DFT results

compound & symmetry & method & V/N [Å³/atom] \\
\hline
rhombohedral Al$_2$AsP & R3m & PBEsol+D3(BJ) & 21.4 \\